* α-cristobalite SiO2(101) with 4.9 single silanols per nm², reaction O-AlMe(OH)* + H2O → O-Al(OH)2* + CH4 (co-reactant's ligand exchange; following O-H* + AlMe3 → O-AlMe2* + CH4 and then O-AlMe2* + H2O → O-AlMe(OH)* + CH4; the grafted Al is bonded to one O and one OH of the surface), 1.63 nm² cell: transition-state theory on r2SCAN+rVV10 (remark: this method missed its lab check on barriers) log10 of the rate of crossing the barrier in s⁻¹ (from the gas at 1 Torr, per free site, 200 °C) -0.1, log10 of the rate of crossing the barrier in s⁻¹ (from the gas at 1 Torr, per free site, 300 °C) 0.1, log10 of the rate of crossing the barrier in s⁻¹ (from the gas at 1 Torr, per free site, 400 °C) 0.3, log10 of the rate constant of crossing the barrier in s⁻¹ (from the adsorbed state, 100 °C) -3.4, log10 of the rate constant of crossing the barrier in s⁻¹ (from the adsorbed state, 200 °C) 0.0, log10 of the rate constant of crossing the barrier in s⁻¹ (from the adsorbed state, 300 °C) 2.2
* otherwise H-passivated Si(110) surface, reaction CH3* + H* → CH4(g) (recombinative desorption) at two top atoms that face each other across a trough (Ge-CH3 and Ge-H), surface supercell of 1.25 nm²: transition-state theory on HSE06-D3(BJ)//r2SCAN+rVV10 (remark: r2SCAN+rVV10 missed its lab check on barriers; a state with two lone dangling bonds may have a lower, spin-polarized form) log10 of the rate constant of crossing the barrier in s⁻¹ (from the start of the path, 400 °C) -4.9, log10 of the rate constant of crossing the barrier in s⁻¹ (from the start of the path, 600 °C) -0.8, log10 of the rate constant of crossing the barrier in s⁻¹ (from the start of the path, 800 °C) 1.8, log10 of the rate constant of crossing the barrier in s⁻¹ (from the start of the path, 1000 °C) 3.6
* amorphous multicomponent oxide with In, Ga and Zn cations in a mole ratio of 2:1:1, Ga atom (bonded to 4 O; 3.45 Å from the defect) at an O vacancy with one H 2.1 Å away (charge -1; as H on metal; the missing O was bonded to 2 In and 1 Ga; the metals nearest to the vacant site are Ga at 1.5 Å, In at 1.7 Å, In at 2.3 Å, Ga at 3.8 Å and In at 3.9 Å): HSE06 on r2SCAN geometries (remark: such values missed their lab check; a learned potential made the glass; metals trap two of the electrons, and in HSE06 such forms are almost never as stable as charge +1) quadrupole coupling C_Q of ⁷¹Ga 20.5 MHz
* Mo(110) surface with a 1/2 ML (2×1) oxygen overlayer in threefold sites, O atom (in C4H10O3P; bonded to P, and to 2 Mo of the surface) of reacted BuPO3H2 (split into C4H10O3P (on Mo) and H (on O)), 0.55 nm⁻² coverage: r2SCAN ΔSCF on r2SCAN+rVV10 geometries (remark: not checked against measurements; other products may be lower) core-level O 1s binding-energy shift (relative to O bonded to P in gaseous BuPO3H2, after adding the adsorbate-free surface's work function) 0.14 eV, initial-state part of the O 1s shift (relative to O bonded to P in gaseous BuPO3H2, after adding the adsorbate-free surface's work function) 3.00 eV, final-state (screening) part of the O 1s shift (relative to O bonded to P in gaseous BuPO3H2, after adding the adsorbate-free surface's work function) -2.86 eV
* monoclinic zirconia, Zr self-interstitial (Zrᵢ), total magnetic moment 1 μB for q = +1 and 0 μB for q = 0: r2SCAN + one-dimensional multiphonon theory with HSE06 coupling (remark: near or past the s-wave limit, so it only shows fast capture; such values missed their lab check badly, and real capture can be far faster) direct multiphonon capture cross-section at 300 K (electron capture at charge +1) 3.6e-13 cm²
* zinc oxide, Au substitutional on Zn (Au_Zn), charge-state-specific ground-state geometry: DFT-r2SCAN (remark: not checked against measurements) lowest principal value of the elastic dipole (positive if it expands the crystal) (charge -1, Fermi level at the valence band top) 6.8 eV, middle principal value of the elastic dipole (positive if it expands the crystal) (charge -1, Fermi level at the valence band top) 7.3 eV, highest principal value of the elastic dipole (positive if it expands the crystal) (charge -1, Fermi level at the valence band top) 8.4 eV
* amorphous multicomponent oxide with In, Ga and Zn cations in a mole ratio of 1:4:1, O atom (bonded to 3 Ga; 3.99 Å from the defect) at an O vacancy (charge +2; the missing O was bonded to 3 Ga; nearest metals Ga at 1.6 Å, Ga at 2.3 Å, Ga at 3.0 Å, Ga at 3.2 Å and Ga at 3.3 Å): HSE06 on r2SCAN geometries (remark: such values missed their lab check; a learned potential made the glass; includes a lasting rearrangement of the glass) quadrupole coupling C_Q of ¹⁷O -2.98 MHz
* amorphous oxide of In and Ga in the atomic ratio 3:1, O atom (bonded to 4 In; 2.75 Å from the defect) at interstitial H (charge +1; as a hydroxyl; nearest metals Ga at 2.4 Å, In at 2.6 Å, In at 2.7 Å, In at 2.8 Å and In at 3.1 Å): DFT-r2SCAN (remark: such values missed their lab check; a learned potential made the glass; the sign means little, as η is near 1) quadrupole coupling C_Q of ¹⁷O 2.42 MHz, field-gradient asymmetry η 1
* amorphous Al₂O₃ film between (110)-oriented molybdenum electrodes, Al atom (bonded to 4 O at 1.70 to 1.82 Å; 5.2 Å into the amorphous Al2O3 from the electrode's outer plane) in a stack: DFT-r2SCAN (remark: one small model of the interface; the stack has a lower, rebuilt form) Bader charge of Al (ground state) 2.58 e, gain of electrons on the atom with a core hole (in the bands within about 1 eV of the Fermi level) 0.01
* indium gallium zinc oxide in R3m, ordered configuration, O site with Ga_1Zn_3 coordination: DFT-r2SCAN on-site force constant of O (softest direction) 13.2 eV/Å², on-site force constant of O (intermediate direction) 13.2 eV/Å²
* layered hexagonal GaN co-doped with 12.5 cat% Zn and 12.5 cat% Sn, held flat, fully relaxed, single Ga₃₆Zn₆Sn₆N₄₈ SQS: DFT-PBEsol (remark: not checked against measurements) energy relative to the wurtzite phase 383.3 meV per formula unit
* S in place of Ti at the coincidence-lattice heterointerface of C54 TiSi₂(001) and N-terminated wurtzite AlN(0001̄), one solute atom per 0.79 nm², matched at 4:9 surface cells, rotated by 0.1°, AlN strained by 2.5% and 1.9%, with a the shortest axis and c the longest: DFT-PBEsol (remark: the same calculation in r2SCAN missed its lab check; an idealized interface, with no sites tried inside the AlN; may depend strongly on the coverage; the conductor would break within itself first; the fracture surfaces are metastable) Rice-Wang change in the work of separation per solute atom (negative if embrittling) (solute on the TiSi2 fracture surface) -3.02 eV
* amorphous oxide of In and Zn in the atomic ratio 1:5, O atom (of a hydroxyl; neighbours Zn at 2.01 Å (which has 4 O), Zn at 2.08 Å (5 O), In at 2.25 Å (5 O); H at 0.991 Å; 0.99 Å from the defect) at interstitial H (charge +1; as a hydroxyl; nearest metals Zn at 2.4 Å, In at 2.8 Å, Zn at 2.8 Å, Zn at 2.8 Å and In at 2.9 Å): r2SCAN with half a core hole (remark: such values missed their lab check; a learned potential made the glass; includes a lasting rearrangement of the glass) shift of the onset of the O K-edge absorption (relative to the same atom without the defect) 1.74 eV, shift of the centroid of the O K-edge absorption (relative to the same atom without the defect) 1.58 eV
* reaction Al(CH3CH(CH2)CH3)2(Me-amd)* → Al(CH3CH(CH2)CH3)(Me-amd)* + CH3CH(CH2)CH3* on Al/Cu-terminated η2-CuAl(001) (axes b < c < a), Me-amd: N,N'-dimethylacetamidinate: harmonic transition-state theory on optB88-vdW//rev-vdW-DF2 (remark: the same calculation in rev-vdW-DF2 missed its lab check on barriers) log10 of the forward rate constant in s⁻¹ (200 °C) 8.6, log10 of the forward rate constant in s⁻¹ (300 °C) 9.6, log10 of the forward rate constant in s⁻¹ (400 °C) 10.3, log10 of the backward rate constant in s⁻¹ (300 °C, per site at unit coverages) 0.3, log10 of the reaction probability per collision from the gas (300 °C) 0.0
* amorphous In-Ga oxide (In:Ga = 1:1), O atom (bonded to 3 In and 1 Ga; 3.34 Å from the defect) at an O vacancy (charge 0; the missing O was bonded to 1 In and 2 Ga; nearest metals Ga at 1.5 Å, In at 1.6 Å, Ga at 2.6 Å, Ga at 3.3 Å and In at 3.4 Å): LAK on r2SCAN geometries (remark: such values missed their lab check; a learned potential made the glass) quadrupole coupling C_Q of ¹⁷O 1.62 MHz
* silicon, substitutional Ge impurity neighboring a substitutional S impurity (Ge_Si–S_Si), total magnetic moment 1 μB for q = +1 and 0 μB for q = 0: DD-r2SCAN (remark: such values missed their lab check) emission width at 0 K (electron capture at charge +1) 0.06 eV, emission width at 0 K (hole capture at charge 0) 0.06 eV
* carbon in Fd3̄m, substitutional Be impurity neighboring a substitutional O impurity (Be_C–O_C), charge +1, spin 1/2, about Cs symmetry, nucleus: C with 3 C at 1.50 to 1.53 Å and 1 Be at 1.63 Å, 2.71 Å from the atom with the most spin, mean of 2 alike: DFT-HSE06 principal ¹³C hyperfine value (smallest in size) 8.15 MHz, principal ¹³C hyperfine value (middle in size) 8.82 MHz, principal ¹³C hyperfine value (largest in size) 33.6 MHz, core-polarization part of the isotropic ¹³C hyperfine coupling -8.74 MHz
* additional C atom in a-W₃₆Si₁₄N₅₀, in one cell, at the most stable site, with nearby atoms Si 1.88, W 2.07, W 2.16, W 2.16, W 2.26 Å away: DFT-r2SCAN (remark: a most stable site has a host atom moved to another place, and a lower one may have been missed; a learned potential made the glass) vibrational frequency of C in the fixed host (lowest of three modes) 544 cm⁻¹, vibrational frequency of C in the fixed host (middle of three modes) 580 cm⁻¹, vibrational frequency of C in the fixed host (highest of three modes) 786 cm⁻¹
* pristine W(100), one impact of a neutral 25 eV He atom, normally incident, aimed 1.16 Å from one top-layer W atom and 1.63 Å from another, substrate temperature 0 K, depths relative to the highest substrate atom, negative above it: r2SCAN molecular dynamics (remark: one trajectory, not a mean) gain in potential energy (at 12.8 fs) 10.45 eV, gain in potential energy (at 15.3 fs) 11.12 eV, gain in potential energy (at 36 fs) 22.20 eV, gain in potential energy (at 60.4 fs) 11.51 eV, gain in potential energy (at 124.9 fs) 14.49 eV, gain in potential energy (at 247.8 fs) 15.28 eV
* oxygen vacancy near the a-ZrO₂/a-SiO₂ interface, a-ZrO₂ side, 5.7 Å from interface 2, site with 3 Zr nearest neighbors: HISS (remark: one site in one model; a lower structure may be missing; the same calculation in HSE06 missed its lab check) transition level above valence band of amorphous ZrO2 (+2/+1) 3.87 eV
* oxygen vacancy near the a-La₂O₃/a-HfO₂ interface, 0.5 Å into the amorphous La2O3 from interface 1, total charge 0, reaction: the O vacancy + H2 → 2 H on its cations: DFT-r2SCAN (remark: one path at one site in one model; the start was held apart, and is no minimum; the H2 is bound to the site; not checked against measurements) energy of the initial state relative to the neutral site alone and H2 in the gas 0.27 eV
* near-interfacial V_O defect with one F atom added, a-HfO₂ on a-SiO₂, a-SiO₂ side of interface 1, d = 1.5 Å: DFT-HSE06 (remark: one site in one model; not checked against measurements) binding energy (positive if bound) relative to interstitial F 4.8 Å into the amorphous SiO2 (Fermi level at the VBM of amorphous HfO2) 3.46 eV, binding energy (positive if bound) relative to interstitial F 4.8 Å into the amorphous SiO2 (Fermi level at mid-gap of amorphous HfO2) 3.46 eV, binding energy (positive if bound) relative to interstitial F 4.8 Å into the amorphous SiO2 (Fermi level at the CBM of amorphous HfO2) 0.81 eV
* polar orthorhombic (Pca21) ZrO₂ with Ti on 12.5% of the cation sites, uniform switching through the tetragonal structure, (001) film, ε_biax = 0%, one quasirandom Zr₂₈Ti₄O₆₄ cell: DFT-PBEsol (remark: the same calculation in r2SCAN+rVV10 missed its lab check; real films switch at far lower fields) intrinsic coercive field from the path's steepest slope (forward) 9.7 MV/cm, intrinsic coercive field from the path's steepest slope (backward) 9.7 MV/cm
* N on O's site near the interface of SiO2 on the polar faces of GaN, 2.6 Å into the amorphous SiO2 from interface 2, the N face, (000-1), of GaN against SiO2, at a site bonded to 2 Si: HISS (remark: one site in one model; includes a wider rearrangement of the stack; not converged with the cell's size; the same calculation in HSE06 missed its lab check) effective correlation energy U (charge +2) 0.56 eV, effective correlation energy U (charge +1) 0.36 eV
* La interstitial in a-Al₃O₃N, +3 charge state, average over supercells: DD-PBE0 on r2SCAN geometries (remark: not checked against measurements; a learned potential made the glass) barrier to migrate 10 Å from its lowest site 4.64 eV
* surface formed by adsorbing HBr on bare GaAs(110) at an areal density of 2.2 nm⁻², removal of one surface atom as GaBr(g), cell area 1.35 nm²: HSE06//r2SCAN+rVV10 (remark: not checked against measurements; an upper bound) removal energy (at the easiest site found, with any ligands taken from the surface) 2.52 eV
* [VO(C₆H₅O₂)₂(H₂O)₂]+ (solvent: water), octahedral, singlet, ligand bound by 2 phenolic O and 1 phenolic OH, protonated at coordinated phenolic O and phenolic O; ligand, in any protonation state: catecholate: B3LYP-D4/C-PCM with 12 explicit outer waters mean bond length from V to the ligand's phenolic O 1.841 Å, mean bond length from V to the ligand's phenolic OH 2.301 Å, mean bond length from V to oxo 1.575 Å, mean bond length from V to water 2.026 Å, number of hydrogen bonds donated to the outer waters 5, number of hydrogen bonds accepted from the outer waters 3
* reaction AlH3(N(CH3)3)* → AlH2(N(CH3)3)* + H* on Ru(0001) precovered with 1.3 hfac per nm², 1.59 nm² cell, hfac: hexafluoroacetylacetonate: RPBE//rev-vdW-DF2 (remark: the clean surface's value is doubtful; the clean surface's cell may differ in width) energy of the transition state less that on the clean surface, both relative to the gas -0.39 eV
* amorphous Nb2O5, reaction Nb-O + HF → Nb-F + H-O of one molecule with one Nb-O bond, at one 1.79 Å bond picked for a low transition state, with the attacked Nb bonded to 6 O, and the leaving O to 2 Nb at an angle of 144° to the bond, in the product: r2SCAN+rVV10 (remark: a learned potential made the glass; other bonds change too; the molecule falls apart with no barrier; the attacked bond doesn't fully break) distance from the attacked Nb to the leaving O 2.06 Å, distance from the attacked Nb to the molecule's F 2.24 Å, distance from the molecule's F to the transferred H 2.70 Å, distance from the leaving O to the transferred H 0.97 Å
* isolated Sb atom dissolved in sp²-bonded a-BN, charge state q = +2, lowest-energy site per supercell, averaged over supercells: DFT-r2SCAN (remark: the glass is a bond-switching model) Bader charge of Sb 1.19 e, net spin moment 1 μB
* rhombohedral lanthanum aluminate, interstitial F atom (Fᵢ): DFT-HSE06 (remark: a lower state may be missing; this method missed its lab check) highest stable charge 1 e, lowest stable charge -1 e
* amorphous multicomponent oxide with In, Ga and Zn cations in a mole ratio of 10:1:1, In atom (neighbours O at 2.11, 2.14, 2.15, 2.25 and 2.31 Å; H at 1.87 Å; nearest metal In at 2.95 Å; 1.87 Å from the defect) at interstitial H (charge -1; as H on metal; nearest metals In at 1.9 Å, In at 2.2 Å, Ga at 2.9 Å, Zn at 2.9 Å and In at 3.1 Å): HSE06 ΔSCF on r2SCAN geometries (remark: not checked against measurements; a learned potential made the glass; usually not the lowest form at this charge; without the cell's charged background, about 0.2 eV higher per unit of positive charge) core-level In 3d binding-energy shift (relative to its element's mean in the defect-free film) 0.01 eV